Benchmark for α-HgI2

### Density
| source | value | notes |
|---|---|---|
| measured | 6.3 g/cm³ | α (red, tetragonal) |
| measured | 6.36 g/cm³ | α, tetragonal, red, 293 K |
| r²SCAN+D3(BJ) | 6.145 g/cm³ | calculated |
| rev-vdW-DF2 | 6.178 g/cm³ | calculated |
| PBE+D3(BJ) | 6.283 g/cm³ | calculated |
| HSE06+D3 | 6.52 g/cm³ | calculated |
| r²SCAN+rVV10 | 6.25 g/cm³ | calculated |
| r²SCAN+D4 | 6.09 g/cm³ | calculated |
| vdW-DF3-opt2 | 6.28 g/cm³ | calculated |

### Shear modulus
| source | value | notes |
|---|---|---|
| measured | 5.85 GPa | tetragonal, 293 K, Hill average from single-crystal constants, ultrasonic pulse |
| r²SCAN+rVV10 | 5 GPa | calculated |
| rVV10 | 5.2 GPa | calculated |
| rev-vdW-DF2 | 5.47 GPa | calculated |
| MACE-MPA-0+D3(BJ) (machine-learned potential) | 3.05 GPa | calculated |
| r²SCAN+D3(BJ) | 5.4 GPa | calculated |
| LDA | 6.83 GPa | calculated |